First-principles data

With r2SCAN+rVV10, we obtain for tetragonal As2 Zn1 [I4122, #98] a magnetic moment of 0.0 μB/atom.

Calculations on monoclinic S1 Sc3 Te1 [P21/m, #11] with r2SCAN meta-GGA yield a formation energy of -1.3 eV/atom.

Calculations on CdIn5O8 [F-43m] with r2SCAN meta-GGA yield a formation energy of -1.7 eV/atom.

Calculations on orthorhombic Hf1 S3 Sn1 [Pnma, #62] with r2SCAN+rVV10 yield a bulk modulus of 33 GPa.

Calculations on rhombohedral Ge2 Mn1 Se4 [R-3m, #166] with r2SCAN+rVV10 yield an exfoliation energy of 21.1 meV/Å².

With GGA-PBEsol, we obtain for orthorhombic Co1 Ga1 Y1 [Pnma, #62] a mean surface energy of the equilibrium shape of 1.445 J/m², a share of the equilibrium shape on its main form of face of 40 %, a flatness of the equilibrium shape of 1, an elongation of the equilibrium shape of 1.21, a sphericity of the equilibrium shape of 0.93 and a formation energy of a 5 nm particle of -0.327 eV per atom.

With rev-vdW-DF2, we obtain for BiScTe3 [R3m] a volume of 32 Å³/atom.

Calculations on a neutral vacant N site (Va(N)) in tetragonal Ga2 N1 Ti6 [P4/mmm, #123] with r2SCAN meta-GGA yield a change of the net moment by a vacancy of 1.79 μB.

With r2SCAN meta-GGA, we obtain for triclinic Mo5 O72 Te1 Y36 [P-1, #2] a density of 5.36 g/cm³, an energy above competing phases of 0 meV/atom and a cohesive energy of 6.90 eV/atom.

Calculations on orthorhombic Ag2 Ge1 Hg1 S1 Se3 [Pmn21, #31] with r2SCAN+rVV10 yield a bulk modulus of 55 GPa.

Calculations on monoclinic Mg1 O6 Ti1 Tm2 [P21/c, #14] with derived from HSE06, and from the study of doping limits (r2SCAN, against HSE06's band edges) yield a span between the two doping limits of 2.73 eV.

With r2SCAN meta-GGA, we obtain for rhombohedral Al3 Hf2 Mn1 [R-3m, #166] a formation energy of -0.5 eV/atom.